Simulation summary

crystal	space group	case	theory	remark	result
Hg1 S1 Te1 Zn1	P-4m2, tetragonal	chlorine-on-tellurium substitution (Cl_Te) (next to 4 Hg), substitution level 1/8	vdW-DF3-opt2	-	calculated energy separation between the highest filled and lowest empty states 0.000 eV
1T-VSe2	P-3m1, trigonal	molybdenum-on-vanadium substitution (Mo_V), substitution level 1/9	rVV10	doubtful: the average over energy may be far from the value at the Fermi level itself, and can even change the other way	density of states N(E) averaged over approximately EF ± 0.4 eV 0.613 states/eV per atom
Nb8Ni	I4/mmm	(100) surface, 4.8 Å film	r2SCAN+rVV10	-	γ_surf 2.87 J/m2
Ge5 Sn1 (010) surface	P21/m, monoclinic	hydrogen-terminated film, 4.1 Å thick	DFT-r2SCAN	-	electron affinity (EA) 3.02 eV
Ba3CaNi	R-3m	-	DFT-PBEsol	-	a-axis lattice constant 8.554 Å; c-axis lattice parameter 10.45 Å
Co1 Ir1 Zn1 Zr1 (110) surface	F-43m, cubic	6.5-Å-thick slab	DFT-r2SCAN	-	electron work function 4.32 eV
4H-SnS2	P63mc, hexagonal	gold-on-tin substitution (Au_Sn), substitution level 1/18	r2SCAN+rVV10	-	a-axis lattice constant 3.664 Å; c-axis lattice parameter 11.91 Å; mean dopant-site bond length (CN = 6) 2.509 Å; per-atom volume change ΔV/V0 -0.443 %
F1 Si1 Sr1	C2/m, monoclinic	-	GW (G₀W₀@r2SCAN)	-	calculated band gap 1.12 eV